First-principles data

r²SCAN-D4/SMD//B3LYP-D4 with 12 explicit outer waters run on the aqueous equilibrium [RuO(OH)4] + C2H4O2 ⇌ [RuO2(C2H3O2)(OH)(H2O)] + H2O, ligand, in any protonation state: acetate (remark: not checked against measurements, and ωB97M-V/SMD's mean absolute error on binding constants is 2.5 log units; a structure keeps a stray imaginary mode) finished: decimal logarithm of the equilibrium constant K at 25 °C = 3.7
r²SCAN-D4/SMD//B3LYP-D4 with no outer waters run on complexation reaction [Zr(OH)₄(H₂O)₂] + C₇H₆O₃ ⇌ [Zr(C₇H₅O₃)(OH)₃(H₂O)₂] + H₂O in aqueous medium, ligand, in any protonation state: salicylate (remark: not checked against measurements, and ωB97M-V/SMD's mean absolute error on binding constants is 9.3 log units) finished: decimal logarithm of the equilibrium constant K at 25 °C = 6.6
PBE0-D3(BJ)/SMD//B3LYP-D4 with no outer waters run on formation of [Hf(C₅H₇O₂)₂(H₂O)₄]²⁺ from [Hf(C₅H₇O₂)(OH)(H₂O)₄]²⁺ and C₅H₈O₂ in aqueous solution with release of H₂O, ligand, in any protonation state: acetylacetonate (remark: not checked against measurements, and ωB97M-V/SMD's mean absolute error on binding constants is 9.3 log units) finished: decimal logarithm of the equilibrium constant K at 25 °C = 6.2
ωB97M-V/SMD//B3LYP-D4 with 12 explicit outer waters run on aqueous ligand exchange reaction [Hf(OH)₆]²⁻ + C₂H₆O₂ → [Hf(C₂H₅O₂)(OH)₅]²⁻ + H₂O, ligand, in any protonation state: ethylene glycol (remark: not checked against measurements, and ωB97M-V/SMD's mean absolute error on binding constants is 2.5 log units; a structure keeps a stray imaginary mode) finished: decimal logarithm of the equilibrium constant K at 25 °C = 1.3, standard reaction Gibbs energy at 25 °C = -7.3 kJ mol⁻¹
LC-ωPBE-D3(BJ)/SMD//B3LYP-D4 with no outer waters run on complexation of aqueous Sn(OH)₄(H₂O)₂ by C₁₀H₁₆N₂O₈ to form Sn(C₁₀H₁₂N₂O₈)(H₂O)₂ plus 4 H₂O, ligand, in any protonation state: ethylenediaminetetraacetate (remark: not checked against measurements, and ωB97M-V/SMD's mean absolute error on binding constants is 9.3 log units) finished: decimal logarithm of the equilibrium constant K at 25 °C = 25.5
PBE0-D3(BJ)/SMD//B3LYP-D4 with no outer waters run on the aqueous equilibrium [Sb(OH)6]⁻ + H3PO4 ⇌ [Sb(H2PO4)(OH)5]⁻ + H2O, ligand, in any protonation state: phosphate (remark: not checked against measurements, and ωB97M-V/SMD's mean absolute error on binding constants is 9.3 log units) finished: decimal logarithm of the equilibrium constant K at 25 °C = 8.7
PBE0-D3(BJ)/SMD//B3LYP-D4 with no outer waters run on aqueous ligand exchange reaction [Hf(OH)₆]²⁻ + C₆H₅NO₂ → [Hf(C₆H₄NO₂)(OH)₅]²⁻ + H₂O, ligand, in any protonation state: picolinate (remark: not checked against measurements, and ωB97M-V/SMD's mean absolute error on binding constants is 9.3 log units) finished: decimal logarithm of the equilibrium constant K at 25 °C = 5.6
r²SCAN-D4/SMD//B3LYP-D4 with 12 explicit outer waters run on complexation reaction [NbO(H₃SiO₄)(OH)₂(H₂O)₂] + H₄SiO₄ ⇌ [NbO(H₃SiO₄)₂(OH)(H₂O)₂] + H₂O in aqueous medium, ligand, in any protonation state: silicate (remark: not checked against measurements, and ωB97M-V/SMD's mean absolute error on binding constants is 2.5 log units) finished: decimal logarithm of the equilibrium constant K at 25 °C = 2.3